DFT results

compound & symmetry & system & method & result \\
\hline
Zn3Al3AsP2S3 & Cm & - & PBEsol & average high-frequency dielectric constant 7.338; mean long-wavelength refractive index 2.709 \\
Hf2Ta2C3 & C2/m & (0 0 1)-oriented surface, 5.3 Å thin film & rev-vdW-DF2 & work function φ 4.12 eV \\
LaTi2Zn9 & R-3m & Zr substituting for Ti (Zr_Ti), doped with 12.5% zirconium & r2SCAN & near-Fermi-level density of states (DOS, window half-width ≈ 0.4 eV) 0.403 states/eV per atom; spin polarization P close to the Fermi level -8.49 %; total magnetization of the cell 12.18 μ_B; largest on-site spin moment 1.280 μ_B \\
W2B3 & Imm2 & (0 1 0)-oriented surface, 12.3 Å thin film & r2SCAN+SOC & work function φ 5.00 eV \\
tantalum pentoxide & Cmmm & neutral O vacancy defect (v_O) (site 2 of 3), Ta-rich limit, 28-atom supercell & PBEsol & ΔEf 1.91 eV \\
pyroxene CaZnGe2O6 & - & (0 0 1)-oriented surface, 10.5 Å thin film & LDA & calculated smallest direct gap 2.556 eV \\
MgRh4Zn2Ge & P4/mmm & Ni substituting for Zn (site 2 of 2), 1 in 8 & SevenNet-0 (machine-learned potential) & substitutional energy 1.27 eV \\
FrY2F7 & Cmmm & neutral F vacancy defect (v_F) (site 1 of 3), periodic cell with 30 atoms & PBEsol & calculated maximum bandgap in the neighbourhood of the Fermi energy 5.187 eV; calculated electronic gap between occupied and empty levels 0.538 eV \\